{"formula": "(11-20) RhKTe2 surface", "sg": "R3m, rhombohedral", "case": "4.1 Å thin film", "xc": "r2SCAN", "remark": "doubtful", "work function [eV]": 3.65}
{"formula": "(110) Al2CoRh surface", "sg": "Fm-3m, cubic", "case": "16.4 Å thin film", "xc": "PBEsol", "surface energy γ [J/m^2]": 2.16}
{"formula": "(100) Ti6CN2O3 surface", "sg": "C2/m, monoclinic", "case": "19.1 Å thin film", "xc": "r2SCAN", "average nearest-neighbor distance [Å]": 2.086, "film thickness t from the outermost nuclear positions [Å]": 17.36, "minimum distance between any two atoms [Å]": 2.020}
{"formula": "Co3Ir4Ru", "sg": "P4/mmm, tetragonal", "xc": "r2SCAN+SOC", "magnetic moment per atom [Bohr magnetons per atom]": 0.89}